Simulation summary

- strontium and silicon co-doped AlN, rocksalt phase, at 8.33% and 8.33% of the cation sites, respectively, fully relaxed, single Al40Sr4Si4N48 SQS: r2SCAN+rVV10 effective coordination number of Al 5.3, mean bond length of Al 2.020 Å, effective coordination number of Si 4.6, mean bond length of Si 1.836 Å, effective coordination number of Sr 6.2, mean bond length of Sr 2.386 Å
- t-ZrO2:Al (P42/nmc) with 12.5% Al on the cation sublattice and 3.12% charge-compensating V_O on the O sublattice, -2% biaxial strain relative to the polar phase's (001) plane, lowest-energy orientation for this phase, one Zr28Al4O62 SQS cell: r2SCAN+rVV10 (remark: the tetragonal cell is distorted, and is tetragonal only on average) effective coordination number of Al 4.2, mean bond length of Al 1.816 Å, effective coordination number of Zr 6.6, mean bond length of Zr 2.138 Å, effective coordination number of O 3.1, mean bond length of O 2.082 Å
- layered hexagonal (held flat) AlN with Mg on 8.33% of the cation sites and Ti on 8.33% of the cation sites, clamped to the wurtzite phase's (0001) plane at +2% biaxial strain, one quasi-random Al40Mg4Ti4N48 cell: r2SCAN+rVV10 effective coordination number of Al 4.0, mean bond length of Al 1.884 Å, effective coordination number of Mg 4.4, mean bond length of Mg 2.011 Å, effective coordination number of Ti 4.4, mean bond length of Ti 1.933 Å
- layered hexagonal (held flat) Al0.75Sc0.25N with Si on 8.33% of the cation sites and C on 8.33% of the anion sites, stress-free, one quasi-random Al32Sc12Si4C4N44 cell: r2SCAN+rVV10 effective coordination number of Al 4.5, mean bond length of Al 1.967 Å, effective coordination number of Si 3.9, mean bond length of Si 1.849 Å, effective coordination number of Sc 4.8, mean bond length of Sc 2.108 Å
- zinc blende AlN with Be on 25% of the cation sites and Sn on 25% of the cation sites, stress-free, one quasi-random Al24Be12Sn12N48 cell: r2SCAN+rVV10 effective coordination number of Al 4.0, mean bond length of Al 1.892 Å, effective coordination number of Sn 4.0, mean bond length of Sn 2.046 Å, effective coordination number of Be 3.9, mean bond length of Be 1.822 Å
- monoclinic (P21/c) HfO2 with Al on 6.25% of the cation sites and H on 3.12% of the anion sites, stress-free, one quasi-random Hf30Al2O62H2 cell: r2SCAN+rVV10 effective coordination number of Al 5.3, mean bond length of Al 1.935 Å, effective coordination number of Hf 6.7, mean bond length of Hf 2.118 Å, effective coordination number of O 3.4, mean bond length of O 2.109 Å
- planar-constrained hexagonal h-AlN with 16.7% of the cations replaced by Mg and 16.7% by Sn, fully relaxed, single Al32Mg8Sn8N48 SQS: r2SCAN+rVV10 effective coordination number of Al 4.4, mean bond length of Al 1.957 Å, effective coordination number of Mg 4.7, mean bond length of Mg 2.098 Å, effective coordination number of Sn 4.7, mean bond length of Sn 2.084 Å
- rock salt Al0.75Sc0.25N with C on 2.08% of the anion sites and O on 2.08% of the anion sites, stress-free, one quasi-random Al36Sc12CN46O cell: r2SCAN+rVV10 effective coordination number of Al 5.8, mean bond length of Al 2.054 Å, effective coordination number of Sc 5.9, mean bond length of Sc 2.155 Å, effective coordination number of N 5.8, mean bond length of N 2.074 Å
- h-BN-like AlN with 6.25% Hf and 2.08% compensating vacancies on the cation sublattice, constrained to be planar, on a wurtzite-phase (0001) template at +2% epitaxial strain, single quasirandom Al44Hf3N48 supercell: r2SCAN+rVV10 effective coordination number of Al 3.9, mean bond length of Al 1.875 Å, effective coordination number of Hf 4.6, mean bond length of Hf 2.034 Å, effective coordination number of N 3.8, mean bond length of N 1.883 Å
- planar-constrained hexagonal h-AlN with 12.5% of the cations replaced by Zn and 12.5% by Ge, fully relaxed, single Al36Zn6Ge6N48 SQS: r2SCAN+rVV10 effective coordination number of Al 4.4, mean bond length of Al 1.939 Å, effective coordination number of Ge 4.4, mean bond length of Ge 1.920 Å, effective coordination number of Zn 4.5, mean bond length of Zn 2.058 Å